Computed values

According to LAK, Nb replacing Hf in the Ti3AlC(001)/m-HfO2(001)/Ti3AlC(001) MIM stack (2.2 Å from the electrode's outer plane at interface 1, at a site bonded to 6 O, 7.5×10¹³ per cm²) (remark: one site in one model) has a defect-to-electrode electron transfer (Bader charge analysis) of -0.64 and a Bader charge of the Nb atom of 1.19 e.
At the HSE06 + Boltzmann transport with a constant mean free path level, rock-salt ZrN (space group Fm-3m) (r2SCAN structure) (remark: the same calculation in r2SCAN missed its lab check) shows an ordinary low-field Hall coefficient RH at 295 K (negative for electrons) of -1.24 ×10⁻¹⁰ m³/C.